First-principles data

compound, symmetry, functional, result
Ag2BaPa2S7, #139, r2SCAN+rVV10 shifted to the HSE06 gap, refractive index at long wavelengths 2.96; electronic permittivity 8.76; refractive index at 589 nm 3.68; birefringence at long wavelengths 0.029; birefringence at 589 nm 0.417; onset of direct absorption at 1 per μm 1.36 eV
In5LaSc4, #123, r²SCAN, mean Bader charge (La) 1.08 e; mean Bader charge (Sc) 1.33 e; mean Bader charge (In) -1.28 e
K4PaPu3S8, #166, r2SCAN+rVV10, net magnetic moment 1.06 μB per atom
C15H11BrO2S, #2, r2SCAN+rVV10, bulk over shear modulus 2.95; longitudinal sound speed 3.20 km/s; transverse sound speed 1.55 km/s; mean sound speed 1.74 km/s; Debye temperature 237 K; minimum lattice thermal conductivity 0.73 W/(m K)